Calculated properties

surface step Ru(CH3C(CH)C(CH2)CH3)(CO)3* → Ru(CO)3* + CH3C(CH)C(CH2)CH3* on the Ru(10-15) surface / rev-vdW-DF2 / Ru-C distance in the transition state (breaking bond) 3.15 Å / magnitude of the transition state's imaginary frequency (rigid slab) 51 cm-1 / net Bader charge on the adsorbate in the transition state -1.16 e / zero-point correction to the forward barrier -0.03 eV